formula & case & method & remark & result \\
\hline
aqueous equilibrium [Cu(CN)2(H2O)2]⁻ + CN⁻ ⇌ [Cu(CN)3]²⁻ + 2 H2O & ligand, in any protonation state: cyanide & ωB97M-V/SMD//B3LYP-D4 with 12 explicit outer waters & this method missed its lab check; the method's mean absolute error on like measurements is 1.8 log units & log10 of the binding constant at 25 °C 6.5; standard Gibbs energy of reaction at 25 °C -37.3 kJ/mol \\
aqueous equilibrium [Al(H2O)6]³⁺ + C10H12N2O8⁴⁻ ⇌ [Al(C10H12N2O8)]⁻ + 6 H2O & ligand, in any protonation state: ethylenediaminetetraacetate & PBE0-D3(BJ)/SMD//B3LYP-D4 with 12 explicit outer waters & the same calculation in ωB97M-V/SMD missed its lab check; the method's mean absolute error on like measurements is 2.2 log units & log10 of the binding constant at 25 °C 36.0 \\